Simulation summary

Rh2NiZn3 (P-3m1) / HSE06 / density of states N(E) averaged over approximately EF ± 0.4 eV: 0.291 states/eV per atom
Ca2MgO3 (Immm), (010) surface plane, film 11.6 angstroms in thickness / rigid-ion Morse (force field) / E_surf: 0.80 J/m²
Ta2Nb3Te4 (Cm) / LDA (remark: doubtful: it includes the strain energy of another functional's geometry) / enthalpy of mixing ΔH_mix from the I4/m end members Nb5Te4 and Ta5Te4: 10.67 meV per atom
HfS2, sheet / r²SCAN / EA: 5.03 eV
Ti2Nb2C3 (P-1) / r²SCAN+D3(BJ) / density of states N(E) averaged over approximately EF ± 0.4 eV: 0.374 states/eV per atom
RhAl4Ge (I41/amd), (110) surface, 4.2 Å film / PBEsol+DMFT / largest long-lived d-shell local moment in the paramagnetic state: 0.023 Bohr magnetons / max. instantaneous d moment: 1.065 Bohr magnetons / quasiparticle mass renormalization: 1.013
Sc2Fe3Al (P63/mmc), (10-10) surface, 8.6 Å film / r²SCAN (remark: doubtful) / E_surf: 1.83 J/m²
MnFeSn4 (I422) / PBEsol+DMFT / largest long-lived d-shell local moment in the paramagnetic state: 2.374 Bohr magnetons / max. instantaneous d moment: 2.837 Bohr magnetons
HfNb3C2N2 (Cm) / PET-MAD-S 1.6 (machine-learned potential) / average volume per atom: 11.2 Å3/atom
Fe3Ni4Ga (I4/mmm), point defect v_Ga^{0}, vs. pure elements, 32 atoms/cell / PBEsol / formation energy E_f: 2.36 eV
GeP (R3m) / PBEsol+D3 / density of states N(E) averaged over approximately EF ± 0.2 eV: 0.052 states/eV per atom
TaWS3Se (Pm), sheet, 1L / r²SCAN+D3(BJ) / density of states N(E) averaged over approximately EF ± 0.2 eV: 0.353 states/eV per atom
Hf4GePN2 (P-6m2) / PBEsol / lowest zone-center optical phonon frequency (negative if imaginary): 76.91 cm⁻¹
Rb2Co2NiS4 (Fmmm), point defect Ni_Co^{0}, vs. pure elements, 36 atoms/cell / PBEsol / formation energy E_f: -0.15 eV
Y2Au3Zn4Al (C222), point defect Cu_Au (8-fold site), on 1 of 9 sublattice sites / HSE06 / density of states N(E) averaged over approximately EF ± 0.4 eV: 0.392 states/eV per atom
Ti2Co3Ni4Al5 (P4mm) / LDA / density of states N(E) averaged over approximately EF ± 0.4 eV: 0.705 states/eV per atom